{"compound": "amorphous indium gallium zinc oxide with an atomic ratio of In:Ga:Zn = 10:1:1", "system": "O atom (bonded to 4 In; 3.20 Å from the defect) at an O vacancy holding two H (charge 0; as two H on metals; the missing O was bonded to 2 In and 1 Ga; nearest metals In at 1.8 Å, In at 2.1 Å, Ga at 2.9 Å, In at 3.2 Å and In at 3.5 Å)", "method": "HSE06 on r2SCAN geometries", "remark": "such values missed their lab check; a learned potential made the glass", "¹⁷O C_Q [MHz]": -1.08}
{"compound": "amorphous indium gallium zinc oxide with an atomic ratio of In:Ga:Zn = 1:3:2", "system": "O atom (bonded to 1 In and 2 Ga; 2.78 Å from the defect) at interstitial H (charge +1; as a hydroxyl; nearest metals Ga at 2.4 Å, Ga at 2.5 Å, Ga at 2.5 Å, Zn at 2.6 Å and In at 3.1 Å)", "method": "HSE06 on r2SCAN geometries", "remark": "such values missed their lab check; a learned potential made the glass", "¹⁷O C_Q [MHz]": 4.96}
{"compound": "amorphous In-Ga oxide (In:Ga = 1:5)", "system": "O atom (bonded to 1 In and 2 Ga; 2.76 Å from the defect) at an O vacancy (charge 0; the missing O was bonded to 3 Ga; nearest metals Ga at 1.4 Å, Ga at 1.7 Å, Ga at 2.8 Å, Ga at 3.1 Å and Ga at 3.3 Å)", "method": "LAK on r2SCAN geometries", "remark": "such values missed their lab check; a learned potential made the glass; includes a lasting rearrangement of the glass", "¹⁷O C_Q [MHz]": 5.79}
{"compound": "amorphous Ga-Zn mixed oxide with a molar Ga-to-Zn ratio of 1:1", "system": "O atom (bonded to 1 Ga and 2 Zn; 3.79 Å from the defect) at interstitial H (charge -1; as a hydroxyl; nearest metals Zn at 2.4 Å, Zn at 2.4 Å, Zn at 2.5 Å, Zn at 2.6 Å and Ga at 2.7 Å)", "method": "HSE06 on r2SCAN geometries", "remark": "such values missed their lab check; a learned potential made the glass; metals trap two of the electrons; includes a lasting rearrangement of the glass", "¹⁷O C_Q [MHz]": 5.52}
{"compound": "amorphous In-Ga-Zn oxide (In:Ga:Zn = 5:1:6)", "system": "O atom (bonded to 1 In and 3 Zn; 3.98 Å from the defect) at an O vacancy holding one H (charge -1; as H on metal; the missing O was bonded to 4 Zn; nearest metals Zn at 1.8 Å, Zn at 1.9 Å, Zn at 2.1 Å, Zn at 2.1 Å and Ga at 3.5 Å)", "method": "LAK on r2SCAN geometries", "remark": "such values missed their lab check; a learned potential made the glass; it may ionize in a larger cell; metals trap two of the electrons, and in HSE06 such forms are almost never as stable as charge +1; the sign means little, as η is near 1", "¹⁷O C_Q [MHz]": 2.35}
{"compound": "amorphous In-Ga mixed oxide with a molar In-to-Ga ratio of 2:1", "system": "O atom (bonded to 3 In and 1 Ga; 2.79 Å from the defect) at an O vacancy with one H 2.8 Å away (charge -1; as H on metal; the missing O was bonded to 2 In and 2 Ga; the metals nearest to the vacant site are In at 1.8 Å, Ga at 1.9 Å, In at 2.2 Å, Ga at 2.5 Å and Ga at 3.6 Å)", "method": "LAK on r2SCAN geometries", "remark": "such values missed their lab check; a learned potential made the glass; metals trap two of the electrons, and in HSE06 such forms are almost never as stable as charge +1; includes a lasting rearrangement of the glass", "¹⁷O C_Q [MHz]": -2.44}
{"compound": "amorphous In-Ga-Zn oxide (In:Ga:Zn = 5:1:3)", "system": "O atom (bonded to 2 In and 2 Zn; 3.37 Å from the defect) at interstitial H (charge +1; as a hydroxyl; nearest metals Ga at 2.5 Å, In at 2.6 Å, In at 2.6 Å, In at 2.9 Å and In at 3.1 Å)", "method": "r²SCAN", "remark": "such values missed their lab check; a learned potential made the glass", "¹⁷O C_Q [MHz]": 2.50, "asymmetry parameter η of the electric field gradient tensor": 0.10}
{"compound": "amorphous Ga-Zn mixed oxide with a molar Ga-to-Zn ratio of 5:1", "system": "O atom (neighbours Ga at 1.86 Å (which has 4 O), Ga at 1.89 Å (4 O), Zn at 1.99 Å (4 O); 2.47 Å from the defect) at an O vacancy (charge +2; the missing O was bonded to 2 Ga and 1 Zn; nearest metals Zn at 2.1 Å, Ga at 2.4 Å, Ga at 2.6 Å, Ga at 2.9 Å and Ga at 3.2 Å)", "method": "LAK on r2SCAN geometries", "remark": "such values missed their lab check; a learned potential made the glass", "¹⁷O C_Q [MHz]": 4.98, "asymmetry parameter η of the electric field gradient tensor": 0.48}
{"compound": "amorphous indium gallium zinc oxide with an atomic ratio of In:Ga:Zn = 1:1:4", "system": "O atom (bonded to 2 In and 2 Zn; 3.36 Å from the defect) at an O vacancy (charge +2; the missing O was bonded to 1 In and 2 Zn; nearest metals Zn at 1.9 Å, Zn at 2.2 Å, Zn at 2.6 Å, In at 3.0 Å and In at 3.4 Å)", "method": "LAK on r2SCAN geometries", "remark": "such values missed their lab check; a learned potential made the glass", "¹⁷O C_Q [MHz]": -2.25}
{"compound": "amorphous Ga-Zn oxide (Ga:Zn = 2:1)", "system": "O atom (bonded to 2 Ga and 1 Zn; 2.10 Å from the defect) at an O vacancy holding two H (charge +2; as one H on metal and a hydroxyl; the missing O was bonded to 2 Ga and 1 Zn; nearest metals Ga at 1.7 Å, Zn at 2.0 Å, Ga at 2.5 Å, Zn at 2.9 Å and Ga at 3.1 Å)", "method": "r²SCAN", "remark": "such values missed their lab check; a learned potential made the glass; includes a lasting rearrangement of the glass", "¹⁷O C_Q [MHz]": 3.82, "asymmetry parameter η of the electric field gradient tensor": 0.53}
{"compound": "amorphous In-Zn oxide (In:Zn = 5:1)", "system": "O atom (bonded to 2 In and 1 Zn; 3.86 Å from the defect) at interstitial H (charge -1; as a hydroxyl; nearest metals In at 2.4 Å, In at 2.7 Å, In at 2.8 Å, In at 2.8 Å and Zn at 3.2 Å)", "method": "HSE06 on r2SCAN geometries", "remark": "such values missed their lab check; a learned potential made the glass; it may ionize in a larger cell; metals trap two of the electrons, and in HSE06 such forms are almost never as stable as charge +1; includes a lasting rearrangement of the glass", "¹⁷O C_Q [MHz]": 2.49}
{"compound": "amorphous indium gallium zinc oxide with an atomic ratio of In:Ga:Zn = 2:3:1", "system": "O atom (bonded to 1 In, 1 Ga and 1 Zn at 1.81 to 2.10 Å), sample 3, generated by quenching, no defect introduced", "method": "LAK on r2SCAN geometries", "remark": "such values missed their lab check; a learned potential made the glass", "¹⁷O C_Q [MHz]": 5.72}
{"compound": "amorphous In-Ga-Zn oxide (In:Ga:Zn = 3:2:1)", "system": "O atom (bonded to 2 In and 1 Ga; 2.71 Å from the defect) at an O vacancy (charge 0; the missing O was bonded to 2 In and 1 Ga; nearest metals In at 1.5 Å, In at 1.8 Å, Ga at 2.2 Å, In at 3.6 Å and Ga at 3.7 Å)", "method": "r²SCAN", "remark": "such values missed their lab check; a learned potential made the glass; the structure isn't a minimum in HSE06", "¹⁷O C_Q [MHz]": 5.25, "asymmetry parameter η of the electric field gradient tensor": 0.77}
{"compound": "amorphous Ga-Zn oxide (Ga:Zn = 1:2)", "system": "O atom (bonded to 2 Ga and 1 Zn at 1.84 to 1.95 Å), defect-free, quenched sample 7", "method": "LAK on r2SCAN geometries", "remark": "such values missed their lab check; a learned potential made the glass", "¹⁷O C_Q [MHz]": 4.19}
{"compound": "amorphous In-Ga oxide (In:Ga = 1:1)", "system": "O atom (bonded to 3 In; 3.44 Å from the defect) at an O vacancy (charge 0; the missing O was bonded to 1 In and 2 Ga; nearest metals In at 1.3 Å, Ga at 1.6 Å, In at 3.5 Å, Ga at 3.5 Å and Ga at 3.5 Å)", "method": "LAK on r2SCAN geometries", "remark": "such values missed their lab check; a learned potential made the glass; includes a lasting rearrangement of the glass", "¹⁷O C_Q [MHz]": 4.72}
{"compound": "amorphous In-Ga-Zn oxide (In:Ga:Zn = 3:1:1)", "system": "O atom (bonded to 3 In and 1 Ga; to 2 In and 1 Ga without the defect; 3.06 Å from the defect) at an O vacancy (charge 0; the missing O was bonded to 2 In, 1 Ga and 1 Zn; nearest metals Ga at 1.4 Å, In at 2.0 Å, In at 2.2 Å, Zn at 2.6 Å and Ga at 3.2 Å)", "method": "r²SCAN", "remark": "such values missed their lab check; a learned potential made the glass; it may ionize in a larger cell", "¹⁷O C_Q [MHz]": 3.26, "asymmetry parameter η of the electric field gradient tensor": 0.20}
{"compound": "amorphous In-Ga mixed oxide with a molar In-to-Ga ratio of 1:2", "system": "O atom (bonded to 3 Ga; 2.05 Å from the defect) at interstitial H (charge +1; as a hydroxyl; nearest metals Ga at 2.5 Å, In at 2.6 Å, Ga at 2.7 Å, Ga at 2.8 Å and In at 3.2 Å)", "method": "HSE06 on r2SCAN geometries", "remark": "such values missed their lab check; a learned potential made the glass", "¹⁷O C_Q [MHz]": 5.64}
{"compound": "amorphous In-Zn mixed oxide with a molar In-to-Zn ratio of 1:5", "system": "O atom (bonded to 4 Zn; 3.34 Å from the defect) at an O vacancy (charge 0; the missing O was bonded to 1 In and 3 Zn; nearest metals Zn at 1.7 Å, In at 1.8 Å, Zn at 2.1 Å, Zn at 2.2 Å and Zn at 3.2 Å)", "method": "HSE06 on r2SCAN geometries", "remark": "such values missed their lab check; a learned potential made the glass; includes a lasting rearrangement of the glass; the sign means little, as η is near 1", "¹⁷O C_Q [MHz]": 3.29}
{"compound": "amorphous indium gallium zinc oxide with an atomic ratio of In:Ga:Zn = 2:1:3", "system": "O atom (bonded to 1 In and 3 Zn; 3.37 Å from the defect) at an O vacancy (charge +2; the missing O was bonded to 1 In, 1 Ga and 2 Zn; nearest metals Zn at 2.1 Å, Zn at 2.3 Å, In at 2.4 Å, Ga at 2.4 Å and Zn at 3.3 Å)", "method": "r²SCAN", "remark": "such values missed their lab check; a learned potential made the glass", "¹⁷O C_Q [MHz]": 2.59, "asymmetry parameter η of the electric field gradient tensor": 0.80}
{"compound": "amorphous In-Zn mixed oxide with a molar In-to-Zn ratio of 1:1", "system": "O atom (bonded to 2 In and 1 Zn; 2.89 Å from the defect) at an O vacancy holding two H (charge +2; as one H on metal and a hydroxyl; the missing O was bonded to 3 In; nearest metals In at 1.9 Å, In at 2.3 Å, In at 2.7 Å, Zn at 3.3 Å and Zn at 3.4 Å)", "method": "LAK on r2SCAN geometries", "remark": "such values missed their lab check; a learned potential made the glass; includes a lasting rearrangement of the glass", "¹⁷O C_Q [MHz]": 4.62}
{"compound": "amorphous indium gallium zinc oxide with an atomic ratio of In:Ga:Zn = 4:1:1", "system": "O atom (bonded to 3 In and 1 Zn at 2.05 to 2.25 Å), sample 6, generated by quenching, no defect introduced", "method": "r2SCAN with semicore states", "remark": "such values missed their lab check; a learned potential made the glass", "¹⁷O C_Q [MHz]": 3.08}
{"compound": "amorphous In-Zn mixed oxide with a molar In-to-Zn ratio of 2:1", "system": "O atom (bonded to 3 In; 3.14 Å from the defect) at interstitial H (charge +1; as a hydroxyl; nearest metals Zn at 2.3 Å, Zn at 2.4 Å, In at 2.7 Å, Zn at 2.9 Å and In at 2.9 Å)", "method": "LAK on r2SCAN geometries", "remark": "such values missed their lab check; a learned potential made the glass", "¹⁷O C_Q [MHz]": 4.20}
{"compound": "amorphous Ga-Zn mixed oxide with a molar Ga-to-Zn ratio of 1:5", "system": "O atom (bonded to 1 Ga and 3 Zn; to 1 Ga and 2 Zn without the defect; 2.94 Å from the defect) at an O vacancy holding two H (charge 0; as two H on metals; the missing O was bonded to 1 Ga and 3 Zn; nearest metals Ga at 1.8 Å, Zn at 2.0 Å, Zn at 2.7 Å, Zn at 2.8 Å and Zn at 3.1 Å)", "method": "HSE06 on r2SCAN geometries", "remark": "such values missed their lab check; a learned potential made the glass; the sign means little, as η is near 1", "¹⁷O C_Q [MHz]": 2.42}
{"compound": "amorphous indium gallium zinc oxide with an atomic ratio of In:Ga:Zn = 1:4:1", "system": "O atom (bonded to 3 Ga at 1.81 to 1.94 Å), sample 4, generated by quenching, no defect introduced", "method": "r2SCAN with semicore states", "remark": "such values missed their lab check; a learned potential made the glass", "¹⁷O C_Q [MHz]": 6.62}
{"compound": "amorphous indium gallium zinc oxide with an atomic ratio of In:Ga:Zn = 1:2:1", "system": "O atom (bonded to 1 Ga and 2 Zn; 2.87 Å from the defect) at an O vacancy holding one H (charge +1; as H on metal; the missing O was bonded to 1 In, 1 Ga and 1 Zn; nearest metals Zn at 2.0 Å, Ga at 2.0 Å, In at 2.9 Å, Ga at 3.1 Å and Ga at 3.2 Å)", "method": "r²SCAN", "remark": "such values missed their lab check; a learned potential made the glass", "¹⁷O C_Q [MHz]": 5.41, "asymmetry parameter η of the electric field gradient tensor": 0.34}
{"compound": "amorphous In-Ga mixed oxide with a molar In-to-Ga ratio of 3:1", "system": "O atom (bonded to 2 In and 1 Ga at 1.82 to 2.15 Å), sample 6, generated by quenching, no defect introduced", "method": "LAK on r2SCAN geometries", "remark": "such values missed their lab check; a learned potential made the glass", "¹⁷O C_Q [MHz]": 5.08}
{"compound": "amorphous In2O3", "system": "O atom (bonded to 4 In; 3.12 Å from the defect) at an O vacancy (charge 0; the missing O was bonded to 4 In; nearest metals In at 2.0 Å, In at 2.1 Å, In at 2.3 Å, In at 2.8 Å and In at 3.4 Å)", "method": "r²SCAN", "remark": "such values missed their lab check; a learned potential made the glass; the structure isn't a minimum in HSE06; it may ionize in a larger cell", "¹⁷O C_Q [MHz]": -2.04, "asymmetry parameter η of the electric field gradient tensor": 0.39}
{"compound": "amorphous indium gallium zinc oxide with an atomic ratio of In:Ga:Zn = 1:1:2", "system": "O atom (bonded to 1 In and 2 Ga; 2.63 Å from the defect) at an O vacancy with one H 2.1 Å away (charge -1; as H on metal; the missing O was bonded to 2 Ga and 1 Zn; the metals nearest to the vacant site are Ga at 1.4 Å, Ga at 1.4 Å, Zn at 2.1 Å, In at 3.1 Å and Zn at 3.1 Å)", "method": "r²SCAN", "remark": "such values missed their lab check; a learned potential made the glass; metals trap two of the electrons, and in HSE06 such forms are almost never as stable as charge +1", "¹⁷O C_Q [MHz]": 5.87, "asymmetry parameter η of the electric field gradient tensor": 0.20}
{"compound": "amorphous InGaZnO4 (cooled at 3 K/ps)", "system": "O atom (neighbours Ga at 1.83 Å (which has 4 O), Zn at 1.98 Å (5 O), Zn at 2.02 Å (4 O), In at 2.24 Å (6 O); 2.24 Å from the defect) at an O vacancy (charge +2; the missing O was bonded to 2 Ga and 2 Zn; nearest metals Ga at 2.1 Å, Zn at 2.2 Å, Zn at 2.3 Å, Ga at 2.4 Å and In at 3.4 Å)", "method": "r²SCAN", "remark": "such values missed their lab check; a learned potential made the glass", "¹⁷O C_Q [MHz]": -2.98, "asymmetry parameter η of the electric field gradient tensor": 0.79}
{"compound": "am-Ga2O3", "system": "O atom (bonded to 3 Ga; 2.98 Å from the defect) at interstitial H (charge -1; as a hydroxyl; nearest metals Ga at 2.4 Å, Ga at 2.6 Å, Ga at 2.8 Å, Ga at 2.8 Å and Ga at 2.9 Å)", "method": "r²SCAN", "remark": "such values missed their lab check; a learned potential made the glass; metals trap two of the electrons", "¹⁷O C_Q [MHz]": 6.30, "asymmetry parameter η of the electric field gradient tensor": 0.70}
{"compound": "amorphous In-Ga-Zn oxide (In:Ga:Zn = 1:3:6)", "system": "O atom (neighbours Zn at 2.04 Å (which has 5 O), Zn at 2.07 Å (4 O), In at 2.08 Å (5 O), Zn at 2.15 Å (4 O); 2.41 Å from the defect) at an O vacancy (charge +2; the missing O was bonded to 1 In and 3 Zn; nearest metals Zn at 2.2 Å, Zn at 2.2 Å, Zn at 2.3 Å, In at 2.4 Å and Zn at 3.0 Å)", "method": "r²SCAN", "remark": "such values missed their lab check; a learned potential made the glass; includes a lasting rearrangement of the glass", "¹⁷O C_Q [MHz]": -2.33, "asymmetry parameter η of the electric field gradient tensor": 0.47}